Simulation summary

At the HSE06 level, Hf2InC MAX phase (at 4 GPa) shows a mean atomic volume of 17.2 A^3/atom.

According to PET-OMat-S (machine-learned potential), Ti2Ag2Cu2InAl (#115) has an elastic stiffness c44 of 67.97 GPa, a ν (Hill average) of 0.363, a longitudinal sound velocity v_l (polycrystalline) of 4.614 km/s, a S-wave velocity of the polycrystalline material of 2.140 km/s and a Debye temperature (elastic) of 284.4 K.

According to SevenNet-l3i5 (machine-learned potential), Rh2AgZn3 (#65) has a lowest zone-center optical phonon frequency (negative if imaginary) of 64.83 1/cm.

At the HSE06 level, RuCuBi2O6 (#146) (remark: not the ground state; doubtful) shows a formation energy from the elements of -0.91 eV/atom.

According to HSE06, Cd4S2SeTe (#160) has a calculated band gap of 0.76 eV.

According to PBEsol, CsPbBiI6 (#149) has a Debye temperature (elastic) of 59.02 K.

According to PBEsol, Ga3NAs2 (Imm2) has a mean atomic volume of 18.2 A^3/atom.

At the rev-vdW-DF2 level, PbO2 (#12) (+3% uniaxial strain along [010], other dimensions held) shows an average DOS within approximately ±0.2 eV of the Fermi level of 0.181 states/eV per atom.

According to PBEsol, Ba2AuCu (#225) has a bulk resistivity at room temperature of 28.3 uOhm cm.

According to r2SCAN+D3(BJ), Sb2Se2Te (R-3m) (-1% uniaxial strain along [11-20]) has an avg. transverse strain ε_T of 0.340 %.

According to r2SCAN+SOC, HfTaNb4N6 (#187) has a formation energy from the elements of -1.37 eV/atom.

According to LDA, MgLiTe2 (Amm2) has a mean atomic volume of 26.1 A^3/atom.

At the MACE-MPA-0 (machine-learned potential) level, Sc2O3 (R-3c) shows a highest phonon frequency at q = 0 for the cell used in the calculation of 613.8 1/cm.

At the r²SCAN level, A15 V3Ga (+3% biaxial strain in the (001) plane, other dimensions held) shows an average DOS within approximately ±0.2 eV of the Fermi level of 1.675 states/eV per atom, a total energy per atom referenced to zero strain of 25.85 meV atom⁻¹ and a half-trace of the in-plane stress tensor (compression negative) of 9.859 GPa.

At the r²SCAN level, RhSbSe (#198) shows a mean atomic volume of 20.1 A^3/atom.

At the r²SCAN level, L12 TiAl3 (Pm-3m) shows a lowest zone-center optical phonon frequency (negative if imaginary) of 271.2 1/cm.

According to rVV10, InGaTe5 (#36) has a formation energy from the elements of -0.19 eV/atom.

According to r²SCAN, In3Al3Sb2As4 (#156) (at 3 GPa) has a calculated minimum direct band gap of 0.788 eV.

At the r2SCANh level, LuScS2BrCl (#25) (remark: doubtful: it includes the strain energy of another functional's geometry) shows an energy of mixing ΔE_mix (reference states: LuScS2Br2 and LuScS2Cl2, both in space group Pmm2) of 4.193 meV atom⁻¹.

According to HSE06, WRh3Al4 (#47) has a mean atomic volume of 13.6 A^3/atom.

According to r2SCAN+rVV10, ScGe2SbSe4S (#8) (remark: doubtful: the cell and its end members may not have kept one structure) has an energy of mixing ΔE_mix (reference states: ScGe2SbSe5 and ScGe2SbS5, both in space group Cm) of 0.662 meV atom⁻¹.

According to r²SCAN, Rb6H4IBr (#12) (on the lattice of Cs6H4IBr) has a calculated minimum direct band gap of 3.510 eV.

According to PBEsol, LaAuNiZn (#160) has a bulk resistivity at room temperature of 19.2 uOhm cm.

At the PET-OMAD-S (machine-learned potential) level, ScCdPt2In2 (P-4m2) shows a G_VRH of 17.77 GPa, a Young's modulus (Voigt–Reuss–Hill average) of 50.26 GPa, an elastic stiffness c11 of 123.8 GPa, an elastic stiffness c12 of 87.48 GPa, an elastic stiffness c13 of 81.94 GPa and an elastic stiffness c33 of 123.7 GPa.